First-principles data

| formula | space group | theory | result |
|---|---|---|---|
| LaMg4Pd2 | Cmmm | r²SCAN | plasma frequency 5.16 eV; root-mean-square Fermi velocity 6.61 ×10⁵ m/s; figure of merit ρ0λ 12.9 ×10⁻¹⁶ Ω m²; smallest principal plasma frequency 4.42 eV; Drude plasma energy (maximum over directions) 5.54 eV; figure of merit ρλ along the optimal transport axis 11.4 ×10⁻¹⁶ Ω m² |
| manganese thiogallate | I-4 | r²SCAN | effective mass of electrons in the (001) plane 2.3 mₑ; electron effective mass along c 4.5 mₑ |
| Cs3La2TbSe6 | C2/m | r2SCAN+rVV10 | zz component of the La electric-field-gradient tensor in its principal axis system 4.93 ×10²¹ V/m²; EFG asymmetry parameter η at the La site 0.03; La quadrupolar coupling constant CQ (absolute value) 24.6 MHz; La NQR frequency ν_NQR (highest line) 5.26 MHz |
| NbVAl2 | P4/mmm | r²SCAN | theoretical Eg 0.00 eV |